Simulation summary

According to mBEEF, monoclinic ScSbSe2Te [Cm] has a hole effective mass mh* harmonically averaged over directions of 0.286 m₀.
At the PBEsol level, tetragonal MgCs2I4 [I4/mmm] (remark: doubtful: two programs disagree under PBEsol) shows a hole effective mass mh* harmonically averaged over directions of 1.111 m₀.
According to TM, Ba4Sr2N3H3 [C2/m] (remark: doubtful) has a hole effective mass mh* harmonically averaged over directions of 1.419 m₀.
According to LDA, In4Se3S [Pm] has a hole effective mass mh* harmonically averaged over directions of 0.132 m₀.
At the PBEsol level, orthorhombic ordered Cd0.25Zn0.75Te [Pmm2] shows a hole effective mass mh* harmonically averaged over directions of 0.191 m₀.
At the rev-vdW-DF2 level, rhombohedral SnMgSi2O6 [R3] shows a hole effective mass mh* harmonically averaged over directions of 1.153 m₀.
At the r2SCAN-L level, monoclinic AsSb2P3 [Cm] (remark: doubtful) shows a hole effective mass mh* harmonically averaged over directions of 0.255 m₀.
According to r2SCAN+rVV10, an ultrathin sheet of monoclinic Ge2SnF8 [C2/m] (2 monolayers) (remark: doubtful) has a hole effective mass mh* harmonically averaged over directions of 2.588 m₀.
According to HISS, Ge4Sn2SeTe5 [Cm] (remark: doubtful: the cells may differ in a second way, such as a distortion that only some of them made, so their differences needn't come from the stated change) has a hole effective mass mh* harmonically averaged over directions of 0.269 m₀.
At the r2SCAN+rVV10+SOC level, monoclinic HfLi2K2Se4 [C2/m] (remark: doubtful) shows a hole effective mass mh* harmonically averaged over directions of 0.568 m₀.
According to PBEsol, triclinic Bi4Ca4O8IBr2Cl [P1] (remark: doubtful) has a hole effective mass mh* harmonically averaged over directions of 2.307 m₀.
According to MS1, tetragonal BeMgSe2 [I-42d] has a hole effective mass mh* harmonically averaged over directions of 0.580 m₀.